Calculated properties

Calculations on SnGeSeTe (R3m) (+1% uniaxial strain along [0001]) with DFT (PBE) yield a volume of 28.5 Å³ per atom.
Calculations on Bi$_3$Nb$_2$Ta (Cm) with DFT (PBE) yield a volume of 23.3 Å³ per atom.
With r2SCAN meta-GGA, we obtain for Mg2Sb (Fm-3m) a volume of 26.9 Å³ per atom.
Calculations on GeSiN2O (P21) (-0.75% biaxial strain in the (100) plane) with revPBE+D3(BJ)-ATM yield a volume of 12.6 Å³ per atom.
With rigid-ion Morse (force field), we obtain for Sr2TiSnO6 (P4mm) (+0.75% biaxial strain in the (001) plane) (remark: doubtful) a volume of 12.9 Å³ per atom.
With GFN1-xTB (tight binding), we obtain for Ge$_3$Si$_5$C$_4$ (P3m1) a volume of 15.7 Å³ per atom.
Calculations on Li5NCl2 (R-3m) (at 6 GPa) with PET-MAD-S 1.6+D3(BJ) (machine-learned potential) yield a volume of 11.7 Å³ per atom.
With LAK, we obtain for rhombohedral B4C (R-3m) a volume of 7.5 Å³ per atom.